DFT results

HfCrC2 [#123] by DFT-PBEsol (remark: not the ground state) -> density 10.03 g cm⁻³, mean nearest-neighbour distance 2.155 angstrom, a-axis lattice constant 3.127 angstrom, c-axis length 4.311 angstrom, average distance from the Cr site to its 6 nearest neighbors 2.192 angstrom
Sn2PbSi [#11] by DFT-r2SCAN -> density 6.034 g cm⁻³, mean nearest-neighbour distance 2.638 angstrom, a-axis lattice constant 7.863 angstrom, lattice parameter b 4.468 angstrom, c-axis length 7.873 angstrom, β angle of the conventional unit cell 109.8 °
TiSn2SiO8 [#35] by DFT-PBEsol -> density 5.774 g cm⁻³, mean nearest-neighbour distance 1.886 angstrom, a-axis lattice constant 6.463 angstrom, lattice parameter b 6.491 angstrom, c-axis length 6.051 angstrom, average distance from the Ti site to its 6 nearest neighbors 1.963 angstrom
ordered NbS0.5Se1.5 [#156] by PBE+D3(BJ) -> density 6.107 g cm⁻³, mean nearest-neighbour distance 2.551 angstrom, a-axis lattice constant 3.393 angstrom, c-axis length 12.40 angstrom, average distance from the Nb site to its 6 nearest neighbors 2.563 angstrom
Lu2YN3 [#71] by DFT-PBE -> density 9.559 g cm⁻³, mean nearest-neighbour distance 2.386 angstrom, a-axis lattice constant 3.401 angstrom, lattice parameter b 4.813 angstrom, c-axis length 10.21 angstrom, average distance from the Lu site to its 6 nearest neighbors 2.397 angstrom
ordered Ga0.5In1.5O3 [#146] by DFT-PBEsol -> density 7.092 g cm⁻³, mean nearest-neighbour distance 2.050 angstrom, a-axis lattice constant 5.393 angstrom, c-axis length 14.23 angstrom, average distance from the Ga site to its 6 nearest neighbors 2.027 angstrom
HfC [#186] by DFT-PBEsol -> density 11.17 g cm⁻³, mean nearest-neighbour distance 2.172 angstrom, a-axis lattice constant 3.768 angstrom, c-axis length 9.215 angstrom, average distance from the Hf site to its 4 nearest neighbors 2.203 angstrom [experiment: HfC (fcc, Fm-3m): density = 12.3 g/cm³]
cubic perovskite CaHfO3 [#221] by DFT-PBE -> density 6.417 g cm⁻³, mean nearest-neighbour distance 2.220 angstrom, a-axis lattice constant 4.101 angstrom, average distance from the Ca site to its 12 nearest neighbors 2.900 angstrom